DFT results

| Crystal | Symmetry | Case | Method | Remark | Result | measured |
|---|---|---|---|---|---|---|
| monoclinic Al₂ScGaN₄ | #6 | - | hybrid DFT (HSE06) | - | calculated band gap 4.16 eV | - |
| Hf3TiTe8 | P2/m | - | DFT (LDA) | doubtful: the average over energy may be far from the value at the Fermi level itself, and can even change the other way | density of states within about 0.4 eV of the Fermi level 0.351 states/eV per atom | - |
| orthorhombic Al₃Pd₅ | #55 | neutral vacant palladium site (next to 5 Al and 7 Pd), 32-atom cell | DFT-PBEsol | - | density of states within about 0.4 eV of the Fermi level 0.325 states/eV per atom | - |
| tetragonal NbVO₄ | #119 | (100) facet, 5.8 Å film | DFT-PBE | - | density of states within about 0.2 eV of the Fermi level 0.262 states/eV per atom; spin polarisation near the Fermi level 38.36 %; largest spin moment on one atom 1.417 μB | - |
| orthorhombic CuNiCo₂ | #25 | - | DFT-PBEsol | - | density of states within about 0.4 eV of the Fermi level 1.090 states/eV per atom; spin polarisation near the Fermi level -69.74 %; largest spin moment on one atom 1.740 μB; shear modulus (Hill average) 86.46 GPa; Young's modulus (Hill average) 228.7 GPa; Poisson's ratio (Hill average) 0.323 | - |
| BaCaHfZrO6 | I-4 | - | DFT (r2SCAN) | - | volume 13.8 Å³ per atom | - |
| monoclinic AlGaIn₃P₄As | #8 | - | B3LYP | doubtful: it includes the strain energy of another functional's geometry | energy of mixing from Ga4AlP4As and In4AlP4As in the Cm structure 10.63 meV/atom | - |
| orthorhombic Ti₂WHfO₈ | #35 | indium incorporated on the titanium sublattice (site 2 of 2), 1 in 4 | DFT (r2SCAN) | - | net spin moment of the cell 0.986 μB; largest spin moment on one atom 0.229 μB | - |
| Si2CGe | I-42d | (110) surface, 8.8 Å film | HSE03 | - | electron affinity 4.69 eV | - |
| monoclinic MoWSi₄ | #12 | (100) facet, 15.6 Å film | RPBE | - | work function 4.35 eV | - |
| Ba2LaNbO6 | C2/m | - | DFT-PBEsol | - | lattice constant a 10.46 Å; lattice constant b 6.051 Å; lattice constant c 6.143 Å; density 6.288 g/cm³; mean distance to the nearest neighbour 2.173 Å; β of the conventional cell 125.1 ° | - |
| orthorhombic BN | #42 | - | DFT (LDA) | - | formation energy -1.54 eV per atom | BN (phase not stated): formation enthalpy = -60.7 kcal/mol (powder, 298 K, combustion calorimetry) |
| monoclinic AlIn₂AsSb₂ | #8 | mercury incorporated on the aluminum sublattice, 1 in 5 | WC | doubtful: it includes the strain energy of another functional's geometry | substitution energy 0.87 eV | - |
| PbSi5Ge6 | Cm | - | DFT (LDA) | doubtful: it includes the strain energy of another functional's geometry | formation energy 0.10 eV per atom | - |
| trigonal Zn₃MgO₄ | #156 | (112̄0) facet, 8.1 Å film | PBE+D3 | - | electron affinity 4.21 eV | - |
| Sr2ZrMnO6 | P4/mmm | - | DFT-PBEsol | - | net magnetic moment 0.30 μB per atom | - |